Computed values

Q: What does DFT-HSE06 give for ordered Cd0.4Hg0.6S0.4Se0.6 [Cm, No. 8] (remark: doubtful: it includes the strain energy of another functional's geometry)?
A: The mixing enthalpy with respect to Cm Cd5S2Se3 and Cm Hg5S2Se3 is 2.360 meV per atom.